LDA predicts that As on the S site (AsS) (next to 4 Zn) in monoclinic ordered Cd0.4Zn0.6S0.6Se0.4 (Cm) (1 in 9) (remark: doubtful) has a M_tot per cell of 0.009 Bohr magnetons and a highest spin magnetic moment among all atomic sites of 0.002 Bohr magnetons. LDA gives P substituting for O in MgO (I4/mmm) (under +0.8% of biaxial strain in the (001) plane, 1 in 27) a M_tot per cell of 1 Bohr magnetons and a highest spin magnetic moment among all atomic sites of 0.477 Bohr magnetons. PBEsol gives Sb substituting for Mg (site 1 of 2) in Mg2TiGeO6 (R3) (1 in 8) (remark: doubtful) a M_tot per cell of 0.344 Bohr magnetons and a highest spin magnetic moment among all atomic sites of 0.053 Bohr magnetons. PBEsol predicts that Sn on the Al site (SnAl) (site 2 of 3) in rhombohedral Al3Ga4As7 (R3m) (1 in 9) (remark: doubtful: it relaxed to a cell whose proportions differ from the given one's by over 8%) has a M_tot per cell of 0.280 Bohr magnetons and a highest spin magnetic moment among all atomic sites of 0.029 Bohr magnetons. PBE predicts that Sb on the Zn site (SbZn) (site 3 of 6) in trigonal Zn6S4SeTe (P3m1) (1 in 18) has a M_tot per cell of 0.996 Bohr magnetons and a highest spin magnetic moment among all atomic sites of 0.516 Bohr magnetons. LDA predicts that B on the Si site (BSi) (4-fold site) in orthorhombic ordered Ge1.5Si1.5N4 (Imm2) (1 in 6) (remark: doubtful) has a M_tot per cell of 0.000 Bohr magnetons and a highest spin magnetic moment among all atomic sites of 0.000 Bohr magnetons. PBE gives a neutral W vacancy defect (VW) in rhombohedral ordered W0.5Mo0.5S2 (R3m) (24-atom cell) a M_tot per cell of 0.000 Bohr magnetons and a highest spin magnetic moment among all atomic sites of 0.000 Bohr magnetons. r2SCAN predicts that a neutral N vacancy defect (VN) (site 2 of 4) in α-trisilicon tetranitride (28-atom cell) has a M_tot per cell of 1 Bohr magnetons and a highest spin magnetic moment among all atomic sites of 0.112 Bohr magnetons. r2SCAN gives Y on the Zr site (YZr) in tetragonal zirconium oxide (P42/nmc) (1 in 8) a M_tot per cell of 0.992 Bohr magnetons and a highest spin magnetic moment among all atomic sites of 0.078 Bohr magnetons. PBEsol gives a neutral Ga vacancy defect (VGa) in a sheet of gallium monoselenide (36-atom cell) (remark: doubtful) a M_tot per cell of 0.998 Bohr magnetons. PBEsol gives Cl substituting for Te (next to 3 Sb) in a sheet of GeSb2SeTe3 (1 in 12) (remark: doubtful) a M_tot per cell of 0.306 Bohr magnetons and a highest spin magnetic moment among all atomic sites of 0.013 Bohr magnetons. r2SCAN gives a neutral Fe vacancy defect (VFe) in cubic FeSr2H6 (Fm-3m) (36-atom cell) a M_tot per cell of 2 Bohr magnetons and a highest spin magnetic moment among all atomic sites of 0.774 Bohr magnetons.